According to r2SCAN, Zn2SiSe4 (I-42m, No. 121) has a me* of 0.23 m_e. At the r2SCAN+rVV10 level, Na3AmBr6 (R3) shows a me* of 45.00 m_e. At the r2SCAN level, CaGd2O4 (Fd-3m, No. 227) shows a me* of 0.81 m_e. At the r2SCAN+rVV10 level, C13H18N2O (P21) shows a me* of 9.60 m_e. According to r2SCAN+U+rVV10, Tl2MoCl6 (I4/mmm, No. 139) has a me* of 1.60 m_e. According to r2SCAN+rVV10, Ba3BiN (P63/mmc, No. 194) has a me* of 0.45 m_e. According to r2SCAN, CsAgGeF6 (P312, No. 149) has a me* of 0.65 m_e. At the r2SCAN level, yttrium aluminum garnet (YAG) shows a me* of 1.10 m_e.